{"formula": "ordered Al0.75In0.25Te", "sg": "I-42m", "xc": "optB86b-vdW", "remark": "doubtful: it includes the strain energy of another functional's geometry", "energy of formation [eV/atom]": -0.1}
{"formula": "ordered Hg0.8Zn0.2S0.8Se0.2", "sg": "R3m", "xc": "r2SCAN+rVV10", "energy of formation [eV/atom]": -0.4}
{"formula": "ScAuZnAl", "sg": "F-43m", "xc": "PET-OMAD-S (machine-learned potential)", "energy of formation [eV/atom]": -0.6}
{"formula": "In2GeS", "sg": "I-42d", "xc": "HSE06 hybrid DFT", "energy of formation [eV/atom]": -0.3}